DFT results

Task: estimate the LDA result for tetragonal As3 Ge1 Hf2 (P-4m2, no. 115).
Answer: electronic density of states near the Fermi level (within about 0.4 eV) 0.312 states/eV per atom

Task: estimate the GW (G0W0 from r²SCAN) result for trigonal Ba1 O8 S2 Zn1 (P-3, no. 147).
Answer: theoretical largest spacing between adjacent energy levels near the Fermi level 8.302 eV and theoretical HOMO-LUMO gap 8.302 eV

Task: estimate the HSE06 result for tetragonal Ag1 Pd1 Sc2 (P4/mmm, no. 123).
Answer: theoretical E<sub>gap</sub> 0.0 eV

Task: estimate the r²SCAN+D3(BJ) result for a neutral Te vacancy (site 3 of 3) in Hf5Se7Te3 (P3m1) (45-atom cell, from the pure elements).
Answer: E<sub>f</sub> 3.1 eV